Computed values

## wurtzite AlN with Sc on 4.17% of the cation sites, stress-free, one quasi-random Al46Sc2N48 cell, lowest unconstrained path found for polarization reversal in 48 formula units
LDA results
remark: not checked against measurements
activation barrier for ferroelectric switching: 88.9 meV per formula unit

## *CH3CCC(CH3)O → *CH3CCCCH3 + *O over Mo(110)
harmonic transition-state theory on RPBE//rev-vdW-DF2 results
log10(kf/s⁻¹) at 200 °C: 10.8
log10(kf/s⁻¹) at 300 °C: 11.2
log10(kf/s⁻¹) at 400 °C: 11.5
log10 of the backward rate constant in site⁻¹ s⁻¹ at 300 °C and unit coverages: -1.3
log10 of the reactive uptake coefficient per gas-surface collision at T = 300 °C: 0.0

## wurtzite GaN with Zn on 25% of the cation sites and Zr on 25% of the cation sites, stress-free, one quasi-random Ga24Zn12Zr12N48 cell, uniform polarization reversal through the layered hexagonal structure
r2SCAN results
remark: not checked against measurements
activation barrier for ferroelectric switching: 200.0 meV per formula unit
ΔE between final and initial polarization states, E_final − E_initial, with dopants kept on their original sites: -2.1 meV per formula unit
Psp (half the switching charge along c): 112.2 μC cm⁻²

## Si in Fd-3m, C_Si at the extrinsic Frank partial, Burgers vector 1/3⟨111⟩, line along ⟨110⟩, fault plane (111), core structure: 5/7 ring, with every atom fourfold, one defect per 15.4 Å of line
r2SCAN results
C nearest-neighbour distance at the dislocation core (q = 0): 1.92 Å
Löwdin atomic charge of C at the dislocation core (defect charge state 0): -0.84 e
distance of the lowest-energy site from the dislocation core centre, charge state 0: 3.1 Å
excess Voronoi volume, in the undecorated dislocation core, of the lowest-energy site for defect charge 0: -11.9 %

## gaseous Zr(SiH3)4, name: tetrakis(silyl)zirconium
B2GP-PLYP-D3(BJ)//ωB97X-D3(BJ) results
remark: not checked against measurements
IP_vert: 8.86 eV
AIE (cation rearranges): 6.25 eV
EA (vertical): 2.04 eV
adiabatic electron affinity: 2.39 eV
first VDE of the corresponding monoanion: 2.58 eV

## bare W(110) vs. amorphous Si3N4 (4.3 nm⁻² NH2, 4.3 nm⁻² NH), initial uptake of MoCl5 after the inhibitor p-toluidine (100 Pa; a layer with a one-molecule gap in each cell wherever it stays), precursor supplied at 10 Pa
transition-state theory on optB88-vdW//r2SCAN+rVV10 (no better than guessing on published processes) results
remark: r2SCAN+rVV10 missed its lab check on sticking probabilities; first steps on ideal surfaces, not a film's selectivity; one patch of a glass that a learned potential made; the slab has a lower form; this approach missed its lab check on selectivity; uptake on Si3N4 may be too high; uptake on W(110) may be too high
log10 of the ratio of the uptake rate on W(110) to that on Si3N4 at 250 °C: 0.0
log10 of the ratio of the uptake rate on W(110) to that on Si3N4 at 400 °C: 0.0
log10 of the ratio of the uptake rate on W(110) to that on Si3N4 at 550 °C: 0.4

## 4H-SiC in P63mc, Ga-for-Si substitution neighboring a missing C atom, h site of Si, k site of C, net magnetization 1 μB in the 0 charge state and 0 μB in the -1 charge state, 0 charge state in a metastable structure
HISS results
configuration-coordinate difference ΔQ between the q = 0 and q = -1 equilibrium geometries: 2.29 amu^½ Å
maximum atomic displacement between charge states 0 and -1: 0.18 Å

## amorphous In-Ga-Zn oxide (In:Ga:Zn = 2:1:2), O atom (bonded to 1 Ga and 3 Zn at 1.84 to 2.04 Å), defect-free, quenched sample 3
LAK on r2SCAN geometries results
remark: such values missed their lab check; a learned potential made the glass; the sign means little, as η is near 1
NQCC C_Q for ¹⁷O: 2.14 MHz